DFT results

DFT (r2SCAN) predicts that Al$_3$RhCa$_2$ (P6$_3$/mmc, No. 194) has a ΔH$_f$ of -0.61 eV atom⁻¹.

DFT (LDA) gives RbCdBiCl6 (P312) a ΔH$_f$ of -1.42 eV atom⁻¹.

DFT (PBEsol) predicts that Si$_6$CSn$_4$Ge (P1, No. 1) has a ΔH$_f$ of 0.24 eV atom⁻¹.

DFT (r2SCAN) gives Ti4Ru2Fe4Ir2Zn3Ga (Fmm2) (remark: doubtful: it includes the strain energy of another functional's geometry) a ΔH$_f$ of -0.34 eV atom⁻¹.

PET-OMat-S (machine-learned potential) predicts that Al$_3$Cu$_3$SiSe$_8$ (P$\bar{4}$, No. 81) has a ΔH$_f$ of -0.58 eV atom⁻¹.

DFT (PBEsol) gives Pd7PtSn (Fmm2) a ΔH$_f$ of -0.25 eV atom⁻¹.

DFT (PBEsol) predicts that Nb$_3$Ta$_5$N$_{12}$ (Pm, No. 6) has a ΔH$_f$ of -1.18 eV atom⁻¹.

BEEF-vdW gives TaCrFe2Ir12 (Pmm2) (remark: not the ground state; doubtful: it includes the strain energy of another functional's geometry) a ΔH$_f$ of -0.23 eV atom⁻¹.

DFT (r2SCAN) gives ScNiSn (P-62m) a ΔH$_f$ of -0.66 eV atom⁻¹.

DFT (PBEsol) gives Sr4Mg3Zn2 (C2/m) a ΔH$_f$ of -0.08 eV atom⁻¹.

PET-OMat-S (machine-learned potential) gives GaRh$_2$V (P4/mmm, No. 123) a ΔH$_f$ of -0.53 eV atom⁻¹.

hybrid DFT (HSE06) predicts that MgHg4SeTe4 (Imm2) (remark: doubtful: it includes the strain energy of another functional's geometry) has a ΔH$_f$ of -0.46 eV atom⁻¹.